First-principles data

r2SCAN-D4//PBE0-D3(BJ) run on gas-phase reaction RuCpEt(CO)2 + H2O → RuEt(OH)(CO)2 + CpH (remark: not checked against measurements) finished: heat of reaction at 298 K (ΔH, negative if exothermic) = 156.2 kJ/mol
ωB97M-V//PBE0-D3(BJ) run on gas-phase reaction SiHMe(OEt)2 + H2O → SiMe(OH)(OEt)2 + H2 finished: heat of reaction at 298 K (ΔH, negative if exothermic) = -108.8 kJ/mol, Gibbs free energy of reaction at 298 K and 1 bar = -102 kJ/mol, Gibbs free energy of reaction at 500 K and 1 bar = -97 kJ/mol, Gibbs free energy of reaction at 700 K and 1 bar = -93 kJ/mol
ωB97M(2)//PBE0-D3(BJ) run on the gas-phase reaction SbH2(vinyl) → SbH3 + C2H2 (remark: not checked against measurements) finished: heat of reaction at 298 K (ΔH, negative if exothermic) = 145.9 kJ/mol
r2SCAN+rVV10//PBE0-D3(BJ) run on gas-phase reaction MoO2Br2 → MoOBr2 + O (remark: not checked against measurements) finished: ΔH_rxn at 298 K = 627.0 kJ/mol
PBE0-D3(BJ)//ωB97X-D3(BJ) run on the gas-phase protolysis MoOF4 + N2H4 → MoO(NH2NH)F3 + HF (remark: the same calculation in ωB97M-V missed its lab check on transition metals' reaction enthalpies) finished: heat of reaction ΔH at 298 K = -14.6 kJ/mol
r2SCAN-D4//ωB97X-D3(BJ) run on the gas-phase ligand exchange RhCl(PF3)2 + Zn(C2H5)2 → Rh(C2H5)(PF3)2 + Zn(C2H5)Cl (remark: not checked against measurements) finished: heat of reaction ΔH at 298 K = -94.5 kJ/mol
optB88-vdW//PBE0-D3(BJ) run on gas-phase reaction Al(acac)Cl2 → Al(CH3C(O)CHC(CH2)O)Cl + HCl, acac: acetylacetonate (remark: not checked against measurements) finished: ΔH_rxn at 298 K = 288.0 kJ/mol
ωB97M(2)//PBE0-D3(BJ) run on gas-phase reaction AlBr3 → AlBr2 + Br (remark: not checked against measurements) finished: ΔH_rxn at 298 K = 407.5 kJ/mol